{"compound": "TiCo2P2", "space_group": "P-3m1", "method": "PET-OMat-S (machine-learned potential)", "remark": "without LO-TO splitting", "top zone-centre optical mode [cm^-1]": 414}
{"compound": "ZnNiIrBa", "space_group": "R3m", "method": "MACE-MPA-0 (machine-learned potential)", "remark": "without LO-TO splitting", "top zone-centre optical mode [cm^-1]": 208}